a zero-bias MIM junction of FE Hf0.5Zr0.5O2(001) (Pca2_1) with Mo(110) on both sides (8 cation planes thick, ordered alloy, bcc Mo strained to fit the film, abrupt single-domain model, polarization counted from cubic fluorite, with Mg in place of all the outermost cations and 1 O removed for each outermost cation at its top interface, polarized away from the top interface, at the interface that the polarization points away from) was studied in r2SCAN+rVV10 (remark: not checked against measurements; the film became distorted at an interface; the film reconstructed here), where its areal number density of film O to electrode Mo contacts equals 11.4 per nm², its length of the shortest contact between oxygen in the film and molybdenum in the electrode equals 2.07 Å, its mean interfacial bond length between film O and electrode Mo equals 2.13 Å, its areal number density of film Mg to electrode Mo contacts equals 16.4 per nm², its length of the shortest contact between magnesium in the film and molybdenum in the electrode equals 2.97 Å and its mean interfacial bond length between film Mg and electrode Mo equals 3.19 Å.